Simulation summary

- glaserite-type Rb$_{1.5}$Na$_{0.5}$RuO$_4$, neutral Rb self-interstitial (Rb$_\text{i}$), vs. pure elements, 28 atoms/cell: MACE-MPA-0 (machine-learned potential) defect formation enthalpy ΔH$_f$ 1.2 eV
- C40 vanadium disilicide (11$\bar{2}$0) surface (P6$_4$22, hexagonal), 9.8 Å thick film: LDA average DOS within approximately ±0.2 eV of the Fermi level 0.706 states/eV per atom
- TiAl$_7$ (P2/m, monoclinic): r2SCAN average DOS within approximately ±0.4 eV of the Fermi level 0.448 states/eV per atom
- ordered HgSi$_{0.5}$Ge$_{0.5}$O$_3$ (R$\bar{3}$, rhombohedral): PBEsol average volume per atom 10 Å^3/atom
- ScAsTe (P4/nmm, tetragonal): vdW-DF3-opt1 average DOS within approximately ±0.4 eV of the Fermi level 0.322 states/eV per atom
- MgHgZnTe$_3$ (0 1 0) surface (Cm, monoclinic), 8.9 Å thick film: LDA E$_{vac}$ − E$_{CBM}$ 4.1 eV
- ScZr$_2$Au$_6$ (C2/m, monoclinic): r2SCAN average DOS within approximately ±0.4 eV of the Fermi level 0.406 states/eV per atom
- PtV$_2$Se$_6$ (C2/m, monoclinic), 2D sheet, 1-layer slab: rVV10 calculated band gap 0.0 eV
- CdHgS2, (100) film, about 10 Å thick ({110} on the underlying cubic axes): sX-LDA calculated band gap 1.6 eV
- HfTaS2Te2, 2D form: r2SCAN workfunction 4.7 eV
- La3SnSb2 (Immm): r2SCAN average DOS within approximately ±0.2 eV of the Fermi level 0.567 states/eV per atom
- V$_7$Rh (Im$\bar{3}$m, cubic): LDA average DOS within approximately ±0.4 eV of the Fermi level 1.260 states/eV per atom
- VRu$_2$Ga (Fm$\bar{3}$m, cubic): r2SCAN average DOS within approximately ±0.2 eV of the Fermi level 0.140 states/eV per atom
- RbNaO (1 0 0) surface (P4/nmm, tetragonal), 10.1 Å thick film: PET-MAD-S 1.6 (machine-learned potential) γ$_{surf}$ 0.4 J m⁻²
- BaAgP (11$\bar{2}$0) surface (P6$_3$/mmc, hexagonal), 11.1 Å thick film: LDA IP 3.7 eV
- AgCuZn2 (I-4m2), (100) surface, 9.3 Å film: SCAN+rVV10 (remark: doubtful) average DOS within approximately ±0.2 eV of the Fermi level 0.311 states/eV per atom
- TiMoC (R3m, rhombohedral), Ta substituting for Mo (TaMo) (site 2 of 2), substitution level 1/8: MS-PBEl average DOS within approximately ±0.4 eV of the Fermi level 0.731 states/eV per atom
- MnFe$_7$ (0 1 0) surface (Cmmm, orthorhombic), 7.9 Å thick film: PBEsol mean nearest-neighbour distance 2.388 Å, geometric slab thickness excluding atomic radii 5.899 Å, minimum atomic pair distance r$_{min}$ 2.349 Å
- La$_3$Ga (P6$_3$/mmc, hexagonal): r2SCAN unit cell dimension a 7.225 Å, cell length c 5.313 Å
- AuAg$_3$In$_2$ (P3m1, trigonal), Hg substituting for Ag (HgAg) (site 4 of 6), substitution level 1/24: PBEsol substitution energy 0.0 eV
- Y$_2$HfN$_3$ (I4/mmm, tetragonal): optB88-vdW average DOS within approximately ±0.4 eV of the Fermi level 0.181 states/eV per atom
- B2 BeCu (1 1 0) surface, 15.1 Å thick film: r2SCAN+D4 (remark: doubtful: it includes the strain energy of another functional's geometry) γ$_{surf}$ 2.2 J m⁻²
- KNa2AsI6 (R3), Ge substituting for As, 1 in 4: N12 net spin magnetization integrated over the cell 1.005 μB, max. atomic spin moment m$_s$ 0.147 μB
- FrRbSb$_3$ (Fmmm, orthorhombic), Sn substituting for Sb (SnSb) (site 1 of 2), substitution level 1/18: r2SCAN substitution energy 0.5 eV